θ-aluminium oxide, aluminum monovacancy neighboring nitrogen incorporated on the oxygen sublattice, spin-1/2 complex with net charge +3 and nearly Cs symmetry, on the aluminum and oxygen sites with 4 O and 3 Al neighbors at mean distances of 1.77 and 1.83 Å respectively by r2SCAN on HSE06 geometries -> total spin population on the Al atoms 0.02 electrons, total spin population on the N atoms 0.48 electrons, total spin population on the O atoms 0.50 electrons
amorphous InGaO_x (In/Ga = 1/1), O atom (bonded to 3 Ga; 2.66 Å from the defect) at an O vacancy (charge +2; the missing O was bonded to 1 In and 2 Ga; nearest metals In at 2.4 Å, Ga at 2.9 Å, In at 3.3 Å, Ga at 3.4 Å and Ga at 3.5 Å) by r2SCAN (remark: such values missed their lab check; a learned potential made the glass; includes a lasting rearrangement of the glass) -> oxygen-17 quadrupolar coupling C_Q 4.85 MHz, EFG tensor asymmetry 0.46
amorphous GaZnO_x (Ga/Zn = 1/1), Zn atom (bonded to 5 O; to 4 O without the defect; 3.85 Å from the defect) at interstitial H (charge -1; as a hydroxyl; nearest metals Ga at 2.4 Å, Ga at 2.6 Å, Zn at 2.7 Å, Ga at 2.8 Å and Ga at 2.8 Å) by HSE06 on r2SCAN geometries (remark: such values missed their lab check; a learned potential made the glass; metals trap two of the electrons) -> ⁶⁷Zn quadrupolar coupling constant C_Q 28.6 MHz
hexagonal gallium mononitride, interstitial fluorine atom neighboring tin incorporated on the gallium sublattice, charge +1, C1 symmetry, local vibrational mode: the 2nd highest of 3, in a phonon gap by r2SCAN (remark: its lab check passed, but had no case like this) -> vibrational frequency in the harmonic approximation 473 cm⁻¹, ν̃_harm (¹⁴N → ¹⁵N at an N 2.17 Å from the defect F) 470 cm⁻¹
reaction Ir(hfac)(CO)2* → Ir(CO)2* + hfac* on Ir(211) precovered with 2.2 Si per nm², 1.82 nm² cell, hfac: hexafluoroacetylacetonate by r2SCAN+rVV10//rev-vdW-DF2 (remark: the same calculation in rev-vdW-DF2 missed its lab check on clean surfaces' barriers; the barrier may be too high, as the path starts above the reactants' lowest state; the saddle has no imaginary mode on a rigid slab; it binds differently on the clean surface) -> TS energy shift, covered minus clean surface, gas-referenced 1.22 eV
wurtzite GaN co-doped with Zn (25% of cation sites) and Ge (25% of cation sites), 0 GPa, one Ga24Zn12Ge12N48 quasirandom supercell, spatially uniform +P to −P switching through P6_3/mmc by r2SCAN (remark: not checked against measurements) -> energy barrier to polarisation reversal, ΔEb 463.7 meV per formula unit, ΔE(reversed − initial), same dopant site occupancy 9.3 meV per formula unit, ½ΔP on switching, c-axis component 133.8 μC/cm²
alpha-quartz silicon(IV) oxide [No. 154], interstitial copper atom neighboring zirconium incorporated on the silicon sublattice, charge +2, spin 1/2, about C1 symmetry, nucleus: Zr with 4 O at 1.88 to 2.06 Å, part of the defect, 3.0 Å from the atom with the most spin by r2SCAN on HSE06 geometries (remark: not checked against measurements) -> quadrupole interaction constant eQV_zz/h for zirconium-91 -82.3 MHz
monoclinic HfO2 [P21/c], In on Hf's site next to In on Hf's site, in its lowest form at each charge by DD-r2SCAN (remark: not checked against measurements) -> minimum principal component of the elastic dipole tensor for q = 0 (positive = expansive) 1.6 eV, intermediate eigenvalue of the elastic dipole tensor in charge state 0 (positive for lattice expansion) 8.8 eV, highest principal component of the elastic dipole tensor, P_max (charge state 0, positive for expansion of the host) 14.7 eV
amorphous 1:4:1 indium-gallium-zinc oxide, Ga atom (with a share of the trapped electrons; neighbours O at 1.93, 1.93 and 1.94 Å; nearest metal Zn at 2.47 Å; 1.46 Å from the defect) at an O vacancy (charge 0; the missing O was bonded to 2 Ga and 1 Zn; nearest metals Zn at 1.3 Å, Ga at 1.5 Å, Ga at 2.9 Å, Ga at 3.2 Å and Ga at 3.3 Å) by r2SCAN (remark: a learned potential made the glass) -> additional s electron count in the atom's sphere compared with its defect-free value 0.11
crystalline InAlP2 (P-4m2) with 3.4×10²⁰ cm⁻³ of Zn impurities at 3.12% In-site occupancy, periodically doped ordered alloy, neutral impurities, r2SCAN cell parameters from before doping, excluding SOC by LAK on r2SCAN geometries (remark: the same calculation in HSE06 missed its lab check) -> calculated doped-minus-undoped band gap difference using the host-like band edges -0.019 eV
adsorbate layer of CH3CH(CH2)CH3 on Ni2Al3(10-11) with Al termination, cell cross-section 1.21 nm^2 by optB88-vdW//rev-vdW-DF2 (remark: not checked against measurements) -> average formation energy per adsorbate at a coverage of 0.8 nm⁻², relative to gas-phase CH4 and H2 1.47 eV, average formation energy per adsorbate at a coverage of 1.7 nm⁻², relative to gas-phase CH4 and H2 1.43 eV, average formation energy per adsorbate at a coverage of 2.5 nm⁻², relative to gas-phase CH4 and H2 1.45 eV, average formation energy per adsorbate at a coverage of 3.3 nm⁻², relative to gas-phase CH4 and H2 1.46 eV, average formation energy per adsorbate at a coverage of 4.1 nm⁻², relative to gas-phase CH4 and H2 1.54 eV, average formation energy per adsorbate at a coverage of 5.0 nm⁻², relative to gas-phase CH4 and H2 1.86 eV
gaseous InEt2, name: diethylindium by binary-encounter-Bethe (BEB) theory on G0W0 levels//ωB97X-D3(BJ) (remark: this method missed its lab check) -> maximum total electron ionization cross section σ_max 17.7 Å²
the aqueous cleavage of the Si-Si bond of SiH(OH)-Si on an edge of a ten-atom cage cut from silicon and capped with H, as on a (100) face (a cluster model of silicon) by HF with H3O⁺, 3 further explicit waters, etchant at 1 mol/L, its parts already together, associative path by ωB97M-V/C-PCM//B3LYP-D4 (remark: this method missed its lab check; the change with temperature is unreliable) -> decadic logarithm of the Eyring–Polanyi rate per bond in s⁻¹ at 80 °C with the pre-formed etchant complex at 1 mol dm⁻³ -6.3
transition state of the gas-phase ligand exchange Rh(MeCp)(chd) + AlCl3 → Rh(chd)Cl + Al(MeCp)Cl2, singlet path, step 1 of 2; chd: 1,3-cyclohexadiene by ωB97X-D3(BJ) -> Al-C internuclear distance for the bond formed in going from reactants to products 2.04 Å, bond order (Mayer) of the Al–C bond formed on going from reactants to products 0.75
cubic calcium difluoride, interstitial potassium atom, ground-state configuration along the migration path by PBEsol (remark: not checked against measurements) -> principal value of the isotropic elastic dipole tensor, P, for q = +1 and EF = E_VBM (positive = expansive) 11.2 eV
zinc blende indium monophosphide [No. 216], indium-on-phosphorus antisite, charge 0, spin 1, about C3v symmetry, nucleus: P with 4 In at 2.53 to 2.56 Å, 4.34 Å from the atom with the most spin, mean of 3 alike by r2SCAN on HSE06 geometries -> Voronoi spin population of the atom 0.030 electrons
substitutional nitrogen (N_O) near the interface in an amorphous HfO2-on-InGaZn4O7 stack, both layers amorphous, layer: amorphous InGaZn4O7, distance from interface 2: 6.5 Å, bonded atoms: 1 Ga + 1 In + 2 Zn by HSE06 (remark: one site in one model; a metastable level; the glass itself may hold the carrier; includes a wider rearrangement of the stack; not converged with the cell's size; this method missed its lab check; includes rebonding) -> vertical CTL (+1 → +2) referenced to the VBM of a-InGaZn4O7 0.53 eV, reorganisation energy released in charge state +2 after vertical charge transition from +1 1.55 eV, mass-weighted displacement ΔQ between charge states +2 and +1 6.2 amu^½ Å
o-HfO2(100) on a-Al2O3, O atom (bonded to 1 Al at 1.75 Å and 2 Hf at 2.10 to 2.13 Å; at the interface) in a stack by PBEsol ΔSCF on HSE06 geometries (remark: atoms' shifts narrowly missed their lab check; one small model of the interface) -> core-level O 1s binding-energy shift (relative to the mean line inside the atom's own layer) -0.80 eV, initial-state part of the O 1s shift (relative to the mean line inside the atom's own layer) -0.15 eV, final-state (screening) part of the O 1s shift (relative to the mean line inside the atom's own layer) -0.65 eV
clean GaAs(110), surface As atom (bonded to H and 3 Ga; 0.4 Å below the adsorbate-free surface's top heavy atom) beside the adsorbed product of the step MeOH → OMe* + H* (MeOH dissociates at a bond to H), adsorbed at an areal density of 0.74/nm² by r2SCAN on r2SCAN+rVV10 geometries (remark: the product may have lower forms) -> ground-state QTAIM charge of As -0.29 e, final-state Bader charge of As, including the core-hole charge -0.36 e
atomic Cl adsorbed on Co/Si-terminated CoSi(100) precovered with 1.9 (Cp) per nm², 1.56 nm² cell by RPBE//rev-vdW-DF2 (remark: the same calculation in rev-vdW-DF2 missed its lab check on clean surfaces; the clean surface's cell may differ in width) -> adsorption energy penalty vs. the clean surface (positive = weaker binding) 0.03 eV
single Co adatom on N-covered Cu(100) (θ_N = 0.25 ML) by transition-state theory on PBEsol (remark: not checked against measurements; the adatom is metastable, as it's lower once it enters or rearranges the surface; the added element's arrangement is assumed; the prefactor is assumed, and may be tenfold off) -> k_hop per path along the easiest direction (T = 25 °C) 4.4e+06 s⁻¹, k_hop per path along the easiest direction (T = 100 °C) 9.4e+07 s⁻¹, k_hop per path along the easiest direction (T = 250 °C) 3.4e+09 s⁻¹, k_hop per path along the easiest direction (T = 400 °C) 2.6e+10 s⁻¹
Ta [Im-3m], N trapped at a vacancy, N next to 6 Ta, including the vacancy's formation, N taken from NH3 with release of H2 by r2SCAN (remark: not checked against measurements) -> energy of solution ΔE_sol (ZPE not included) 0.81 eV, E_sol (with ZPE) 0.39 eV
otherwise H-covered Si(001)-2×1, reaction Si(SiH3)4(g) → Si(SiH3)3* + SiH3* (dissociative adsorption) at the two atoms of one dimer (bare Si and bare Si), 2.36 nm² cell by r2SCAN+rVV10 (remark: its k-points omit Γ, so the gap may be too wide) -> vacuum-aligned highest occupied eigenvalue of the initial slab -5.15 eV, E_LUMO − E_vac of the slab before reaction -3.99 eV
amorphous InGaZnO4 (cooled at 270 K/ps), O atom (bonded to 2 In and 2 Zn; 3.06 Å from the defect) at an O vacancy with one H 2.7 Å away (charge -1; as H on metal; the missing O was bonded to 1 In, 1 Ga and 1 Zn; the metals nearest to the vacant site are In at 1.3 Å, Ga at 1.6 Å, Zn at 2.7 Å, In at 3.1 Å and Ga at 3.4 Å) by HSE06 on r2SCAN geometries (remark: such values missed their lab check; a learned potential made the glass; metals trap two of the electrons, and in HSE06 such forms are almost never as stable as charge +1; the sign means little, as η is near 1) -> oxygen-17 quadrupolar coupling C_Q 2.06 MHz
conversion of one W(CO)6(g) with 4 CH3CH2OH(g) to W(s), releasing 6 CH3CHO(g) and 2 CO2(g) by ωB97M-V with measured sublimation enthalpies (remark: this method missed its lab check) -> reaction enthalpy at 298 K 0.33 eV
(In, Nb) co-doped BaTiO3 perovskite (1 In and 1 Nb on Ti sites per 8 f.u.), Cm symmetry, lowest in energy of the configurations tested, zero-stress cell, axes apc ≤ bpc ≤ cpc, single domain at constant strain and 0 K by r2SCAN+rVV10 with PBEsol's Born charges and ε∞ (remark: this method missed its lab check; the field probably drives it into or near another form; the cell is polar, so this may be a frozen ferroelectric's response) -> relative permittivity εr in the b direction from the D–E chord between ±1 MV/cm 86.5, induced polarisation along the b axis at 1 MV/cm, in the stiffer sense 4.20 μC/cm², energy storage density at 1 MV/cm along b, in the stiffer direction 1.94 J/cm³, field-induced polarization at 1 MV/cm along b in the softer sense 10.94 μC/cm², energy storage density at 1 MV/cm along b, in the softer direction 5.60 J/cm³
cubic Sc2O3 [Ia-3], Al on Sc's site next to a vacancy of O, in its lowest form at each charge by HSE06 (remark: the supercell may bias an open shell's anisotropy; not checked against measurements) -> min eig(Pij), elastic dipole tensor, q = +1, EF − E_VBM = 0 (positive for expansion) -11.0 eV, second-largest principal value of the elastic dipole tensor Pij at q = +1 with the Fermi level at the valence band edge (positive sign for expansion) -7.7 eV, maximum eigenvalue of the elastic dipole tensor Pij for q = +1 and EF = E_VBM (positive = expansive) -5.5 eV
(100) HfF4, ligand transfer F* + Zn(C2H5)2 → C2H5* + ZnF(C2H5), which hands C2H5 to a top Hf atom (originally bonded to 6 F), 1.52 nm^2 surface supercell by transition-state theory on ωB97M-V//r2SCAN+rVV10 (remark: r2SCAN+rVV10 missed its lab check on barriers; a higher saddle may lie on the way; the barrier may be largely the molecule's release from another site; the products lie above the transition state) -> log10 k (k in s⁻¹) at 150 °C, starting from the adsorbed state 10.8, log10 k (k in s⁻¹) at 250 °C, starting from the adsorbed state 11.0, log10 k (k in s⁻¹) at 350 °C, starting from the adsorbed state 11.2
SiO2/Si0.75Ge0.25(001) strained to Si, Si atom (bonded to 3 Si at 2.33 to 2.34 Å and 1 Ge at 2.37 Å; 2.6 Å from the defect's centre; 8.9 Å into the Si0.75Ge0.25 from the interface) at interstitial H (charge -1; 8.9 Å into the Si0.75Ge0.25 from the interface) in a stack by HSE06 ΔSCF (remark: atoms' shifts narrowly missed their lab check; one small model of the interface; the alloy is an ordered stand-in; the frozen core made Si's shifts 12% too large in test molecules) -> defect-induced shift in the Si 2p binding energy of the same atom -0.55 eV
Sn on Ga's site with added F near the interface of amorphous HfO2 on amorphous InGaZnO4, 2.9 Å into the amorphous InGaZnO4 from interface 1 by HSE06 (remark: one site in one model; its depth differs with its charge; not checked against measurements) -> Eb (positive if bound) vs. interstitial F 5.0 Å into amorphous InGaZnO4, EF at the valence band maximum of amorphous InGaZnO4 0.62 eV, E_bind (> 0 if bound) relative to interstitial F 5.0 Å into amorphous InGaZnO4, EF at mid-gap (a-InGaZnO4) 0.62 eV, F binding energy relative to interstitial F 5.0 Å into a-InGaZnO4, positive if bound, EF at the CBM of a-InGaZnO4 0.62 eV
restructured model of amorphous Si3N4 containing NH2 and NH, one impact of a neutral 25 eV He atom, normal incidence, impact line 1.12 Å from a N atom 4.2 Å below the top and 0.41 Å from a Si atom 5.2 Å below the top, slab at 0 K by r2SCAN molecular dynamics (remark: the pseudopotentials make the closest collision's repulsion too low; one trajectory, not a mean; a learned potential made the glass) -> kinetic energy of the atoms remaining in or on the target in the last MD frame (116 fs) 3.66 eV, potential energy change at the end of the simulation (116 fs) 5.70 eV, E_diss (damping into the surrounding solid, end of the 116 fs run) 2.08 eV
F on O's site in amorphous Ga-Zn oxide (Ga:Zn = 1:2), at an O site originally bonded to Ga at 1.86 Å, Ga at 1.87 Å, Zn at 2.00 Å by r2SCAN (remark: a learned potential made the glass; not checked against measurements; one site in one model) -> Fermi level, counted upwards from the conduction band minimum, at which the ion takes two electrons and parts into a neutral O vacancy and a distant ion (charge +1) 0.41 eV